Cl-terminated Si(100)-(2×1) (one Cl per dimer atom), one impact of a neutral 5 eV Cl atom, normal-incidence trajectory, lateral offset 1.91 Å from Si (1.2 Å below top) and 0.14 Å from Si (2.5 Å below top), T = 0 K, depths from the top host atom (positive into the slab)
functional: r2SCAN molecular dynamics
remark: one trajectory, not a mean
increase in potential energy at t = 299.7 fs: 1.78 eV

m-HfO₂(001), bare and reconstructed, then with O replaced by 2 Cl at 2.8 per nm², recoil ejection of HfCl2 from the surface, collective outward surface-normal recoil of 11.56 eV on HfCl₂ with its co-shared ligands, 3 Hf-O and 2 Cl-Hf substrate bonds, Hf 2.27 Å below the highest atom, 1.06 nm² cell, 0 K, one trajectory
functional: r2SCAN molecular dynamics
remark: may be off, as the trajectory didn't conserve energy well
increase in potential energy at t = 20.04 fs: 1.70 eV
increase in potential energy at t = 38.04 fs: 3.90 eV
increase in potential energy at t = 62.04 fs: 5.44 eV
increase in potential energy at t = 92.04 fs: 6.48 eV
increase in potential energy at t = 131.04 fs: 7.39 eV
increase in potential energy at t = 182.04 fs: 7.75 eV

bare TiN(100), one impact of a neutral 25 eV Ar atom, incident along the normal, on a line that passes 1.08 Å from N at the top and 1.12 Å from Ti 0.2 Å below the top, slab at 0 K, depths below the host's highest atom, negative above it
functional: r2SCAN molecular dynamics
remark: one trajectory, not a mean
increase in potential energy at t = 1.2 fs: -0.03 eV
increase in potential energy at t = 7.1 fs: -0.03 eV
increase in potential energy at t = 13 fs: 0.18 eV
increase in potential energy at t = 19 fs: 1.70 eV
increase in potential energy at t = 25.5 fs: 8.06 eV
increase in potential energy at t = 30.4 fs: 13.82 eV

α-quartz SiO₂(0001) with 9.7 geminal silanols per nm², then OH replaced by Cl at 9.7 per nm², recoil ejection of OSiCl3 from the surface, 1.44 nm² cell, 0 K, one simulation of a 21.11 eV kick along the outward normal to the whole OSiCl₃ unit, which is anchored by 1 O-Si bond and whose O sits 2.95 Å below the top atom
functional: r2SCAN molecular dynamics
increase in potential energy at t = 100.59 fs: 11.59 eV
increase in potential energy at t = 122.88 fs: 9.86 eV
increase in potential energy at t = 145.61 fs: 10.32 eV